{"formula": "Nb3Fe", "sg": "Pm-3n", "xc": "r2SCAN meta-GGA", "average Nb Bader charge [e]": 0.31, "average Fe Bader charge [e]": -0.92}